DFT results

With r2SCAN+D3(BJ), we obtain for a sheet of GaSF in R3m (1 layer) (remark: doubtful) an electron affinity χ of 3.25 eV.